| formula | symmetry | system | theory | remark | surface energy per unit area [J m-2] |
|---|---|---|---|---|---|
| CsSbCl3 | Pm-3m | (100) surface | r2SCAN+rVV10 | - | 0.11 |
| Tl3LaS3(001) | P21/m, monoclinic | - | r2SCAN+rVV10 | - | 0.17 |
| Fe8Al18Si5 | R-3 | (10-11) surface, no spin | r2SCAN | may be polar | 1.49 |
| LaBiTe3(01-18) | R3m, rhombohedral | - | r2SCAN+rVV10 | - | 0.44 |